Formula, System, Method, Length of the new P-Ge bond in the product [Å], Length of the new H-Ge bond in the product [Å]
"Ge(100)-(2×1), with one H on each dimer atom", "reaction PH2(tBu) → PH(tBu)* + H* (PH2(tBu) = (tert-butyl)phosphine), 1.28 nm² cell", r2SCAN+rVV10, 2.34, 1.53